Computed values

Task: estimate the r2SCAN meta-GGA result for the V_{C}-V_{C} complex in C in Fd3̄m, No. 227 (net spin 1 μB at charge +1 and 2 μB at charge 0) (remark: the spin is unsure; such values missed their lab check).
Answer: emission FWHM at 0 K for electron capture in charge state +1 0.23 eV and photoluminescence linewidth at 0 K for recombination of a valence-band hole with the defect in charge state 0 0.19 eV

Task: estimate the LAK with a full core hole on r²SCAN geometries result for an O atom (neighbours Ga at 1.93 Å (which has 4 O), Ga at 2.01 Å (4 O), Zn at 2.10 Å (4 O), Zn at 2.12 Å (4 O); 2.54 Å from the defect) at an O vacancy (charge +2; the missing O was bonded to 2 Ga and 1 Zn; nearest metals Ga at 2.0 Å, Ga at 2.4 Å, Zn at 2.9 Å, Ga at 3.0 Å and Zn at 3.7 Å) in amorphous Ga-Zn mixed oxide with a molar Ga-to-Zn ratio of 2:1 (1 eV broadening, energy scale calibrated to ZnO's measured peak) (remark: such values missed their lab check; a learned potential made the glass; includes a lasting rearrangement of the glass).
Answer: X-ray absorption onset E_onset at the O K edge (0.25 Mb criterion) 532.63 eV, center of gravity of the O K-edge absorption from 528 to 548 eV 538.29 eV, O K-edge XANES peak energy (peak 1 of 3) 533.7 eV, O K-edge absorption peak energy (2nd of 3 peaks) 537.1 eV and oxygen K-edge NEXAFS peak position (3rd peak out of 3) 543.5 eV

Q: What does PBEsol ΔSCF on r²SCAN geometries give for N on O's site next to Y on Hf's site in HfZrO4 in Pc (polar orthorhombic phase, Hf and Zr in alternate (001) planes, charge +2, on the O site with 2 Zr at 2.04 to 2.16 Å and 1 Hf at 2.13 Å, atom: N with 2 O at 1.46 to 1.48 Å and 2 Zr at 2.12 to 2.28 Å, part of the defect) (remark: such values missed their lab check)?
A: The N 1s XPS chemical shift vs. N on the O site (q = -1) is 5.93 eV.

Q: What does HSE06 hybrid DFT give for an In atom (bonded to 5 O at 2.03 to 2.15 Å; 2.8 Å from the defect's centre; 4.7 Å into the amorphous InGaZnO4 from the interface) at interstitial H (charge +1; 5.8 Å into the amorphous InGaZnO4 from the interface) in a stack of amorphous InGaZnO₄ capped with amorphous HfO₂ (remark: one small model of the interface)?
A: The q_In (IAO, ground state) is 1.25 e.

Task: estimate the r²SCAN molecular dynamics result for one impact of a neutral 15 eV Ar atom on clean (100) surface of MgO (incident along the normal, aimed at a point 0.1 Å from the highest atom, which is O, on a line that passes 0.09 Å from O at the top and 0.10 Å from Mg 2.1 Å below the top, slab at 0 K, depths below the host's highest atom, negative above it) (remark: the total energy wasn't well conserved; one trajectory, not a mean).
Answer: kinetic energy (KE) of the bombarding particle after 1.3 fs 15.03 eV, kinetic energy (KE) of the bombarding particle after 8.9 fs 14.94 eV, kinetic energy (KE) of the bombarding particle after 16.7 fs 13.86 eV, kinetic energy (KE) of the bombarding particle after 25.2 fs 8.11 eV, kinetic energy (KE) of the bombarding particle after 27.3 fs 6.26 eV and kinetic energy (KE) of the bombarding particle after 52.2 fs 0.57 eV

Q: What does optB86b-vdW on r²SCAN geometries give for vacancy-mediated migration of zinc in V₂AlC in P6₃/mmc, No. 194 (on Al's site, paired with a vacancy of Al) (remark: the same calculation in r2SCAN missed its lab check)?
A: The activation energy for diffusion with a frozen-in vacancy concentration is 0.80 eV.

Q: What does DD-PBE0 on HSE06 geometries give for the Mg_{Si}-Mg_{Si} complex in 4H-SiC (4H polytype, charge -1, spin 3/2, on the hexagonal site of Si and the quasi-cubic site of Si, about C1 symmetry, nucleus: Si with 4 C at 1.81 to 1.89 Å, 3.89 Å from the atom with the most spin)?
A: The local spin population from Voronoi analysis is 0.006 electrons.

Q: What does RPBE give for C_{S} in tungstenite (WS₂) in P6₃/mmc, No. 194 (2H polytype, at the measured lattice, charge -1, C3v symmetry, local vibrational mode: the highest of 2, 2-fold degenerate)?
A: The harmonic vibrational frequency is 623 1/cm.

Task: estimate the DFT (PBEsol) result for Co in P6₃/mmc, No. 194 (in tension along [10-10], other stresses relaxed).
Answer: transverse strain along [1̄21̄0] at 1% tensile strain -0.4 %, transverse strain along [1̄21̄0] at 2.5% tensile strain -0.9 %, transverse strain along [1̄21̄0] at 5% tensile strain -1.6 %, transverse strain along [1̄21̄0] at 7.5% tensile strain -2.2 % and transverse strain along [1̄21̄0] at 10% tensile strain -2.5 %

Q: What does r²SCAN+rVV10 give for a C atom (in C4H10Al; bonded to 2 H, C and Al; one of 2 alike) of reacted AlEt3 (split into C4H10Al (on Cu and O) and C2H5O (with O from the slab, with no bond to the surface)) on clean (111) surface of Cu₂O (coverage 0.81 per nm²) (remark: another termination may be more stable; the surface is metastable, as it has a lower form; other products may be lower)?
A: The bond length d(C-H) is 1.10 Å, the r(C-C) is 1.54 Å, the bond length d(C-Al) is 2.00 Å and the height z (z = 0 at the top heavy atom of the adsorbate-free surface) is 2.3 Å.

Task: estimate the r²SCAN ΔSCF on r²SCAN+rVV10 geometries result for a Cl atom (bonded to B; one of 2 alike) of intact adsorbed BCl3 on fluorinated (001)-oriented m-HfO₂ slab with 7.6 bridge-bonded F atoms per nm² (coverage 0.95 per nm²) (remark: not checked against measurements; one of several forms of this termination; the surface is metastable, as it has a lower form; partly dissociated, with a bond stretched by over 18%).
Answer: Cl 2p3/2 BE shift (reference: Cl attached to B in BCl₃ vapor) -2.57 eV, Cl 2p3/2 CLS in the initial-state approximation, relative to Cl bonded to B in isolated BCl₃ molecules -1.42 eV and final-state effect on the Cl 2p3/2 core-electron binding energy shift from Cl bonded to B in gaseous BCl₃ -1.15 eV

Task: estimate the r²SCAN+rVV10 result for the band of the O-H stretch of weakly hydrogen-bonded OH bonded to Si (3 modes per cell) at the reacting site before the step O-HfBr3* + H2O → O-HfBr2(OH)* + HBr (earlier: HfBr4 binds at O-H and loses Br as HBr) on OH-terminated α-cristobalite SiO₂(101) with 4.9 single Si-OH groups per nm² (1.6 nm² cell) (remark: such values missed their lab check in r2SCAN+rVV10; rough for a hydrogen-bonded group).
Answer: anharmonic wavenumber ν̃_anh (Morse approximation) 3571 1/cm

Task: estimate the HSE06 ΔSCF on r²SCAN geometries result for a Ga atom (neighbours O at 1.82, 1.84 and 1.87 Å; H at 1.58 Å; nearest metal Ga at 3.02 Å; 1.58 Å from the defect) at an O vacancy holding one H (charge +1; as H on metal; the missing O was bonded to 3 Ga; nearest metals Ga at 1.5 Å, Ga at 1.9 Å, Ga at 3.4 Å, Ga at 3.6 Å and Ga at 3.6 Å) in amorphous In-Ga mixed oxide with a molar In-to-Ga ratio of 1:5 (remark: not checked against measurements; a learned potential made the glass; includes a lasting rearrangement of the glass; without the cell's charged background, about 0.2 eV higher per unit of positive charge).
Answer: gallium 2p core-level binding energy minus its mean value in the film without defects 0.30 eV

Task: estimate the r2SCAN meta-GGA result for a Ga atom (bonded to 5 O; 3.10 Å from the defect) at an O vacancy holding one H (charge +1; as H on metal; the missing O was bonded to 2 In and 2 Ga; nearest metals In at 2.1 Å, Ga at 2.2 Å, Ga at 2.4 Å, In at 2.5 Å and Zn at 2.9 Å) in amorphous In-Ga-Zn oxide (In:Ga:Zn = 2:3:1) (remark: not checked against measurements; a learned potential made the glass; without the cell's charged background, about 0.2 eV higher per unit of positive charge; with the core hole its sign may differ).
Answer: initial-state Ga 1s binding energy relative to the average for gallium in the defect-free film 0.08 eV and initial-state Ga 1s core-level binding energy shift relative to the same atom in the defect-free structure 0.05 eV

Q: What does r2SCAN meta-GGA give for the V_{O}-Mg_{Al} complex in α-Al₂O₃ in R3̄c, No. 167 (net spin 0 μB at charge +1 and 1 μB at charge 0)?
A: The generalised configuration coordinate offset ΔQ between the +1 and 0 charge states is 1.80 amu^½ Å and the maximum ionic displacement between the +1 and 0 charge states is 0.20 Å.

Task: estimate the harmonic transition-state theory on optB88-vdW//rev-vdW-DF2 result for the decomposition of adsorbed Si(CH₃)₃(OC(CH₃)(CHC(CH₃)(O))) to adsorbed acetylacetonate and adsorbed Si(CH₃)₃ on Ni(111) (acac: acetylacetonate) (remark: the same calculation in rev-vdW-DF2 missed its lab check on barriers).
Answer: log10 kf(200 °C) in s⁻¹ 0.0, log10 kf(300 °C) in s⁻¹ 2.2, log10 kf(400 °C) in s⁻¹ 3.7, log10(k_rev/s⁻¹) at 300 °C, per site at unit coverages 3.9 and log₁₀ of the surface reaction probability per collision from the gas phase at 300 °C -1.3